Calculated properties

α-cristobalite SiO2(101) surface with 4.9 single silanol groups per nm², band of the bend of OH bonded to Si (the lower in wavenumber of 2 such; 2 modes per cell) at the reacting site after the step O-HfCl3* + N2H4 → O-HfCl2(NHNH2)* + HCl (earlier: HfCl4 binds at O-H and loses Cl as HCl), 1.6 nm² surface cell by rev-vdW-DF2 (remark: not checked against measurements; the product may have lower forms; less sure, as it couples to atoms that were held) → infrared intensity (per cell, field normal to the surface) 54 km/mol
Si(110) with adsorbed H covering the rest of the surface, band of the Si-H stretch of SiH bonded to Ge and two Si (one mode per cell) at the reacting site after the step SiH2Cl* → SiH* + HCl(g) (at two bonded surface atoms (Ge-SiH2Cl and Ge-H)), 1.3 nm² surface cell by r²SCAN+rVV10 (remark: not checked against measurements; this method's intensities are noisy on Si and Ge, and weak ones by twofold or more; the product may have lower forms) → infrared intensity (per cell, field normal to the surface) 8.8 km/mol
β-Si3N4(0001) with surface densities of 6.0 nm⁻² for NH2 and 6.0 nm⁻² for NH, band of the scissor of NH2 bonded to Si (one mode per cell) at the reacting site after the step N-MoCl4* + NH3 → N-MoCl3(NH2)* + HCl (earlier: MoCl5 binds at N-H and loses Cl as HCl; one surface proton had also moved), 1.5 nm² surface cell by DFT-PBEsol (remark: not checked against measurements; the product may have lower forms) → infrared intensity (per cell, field normal to the surface) 16 km/mol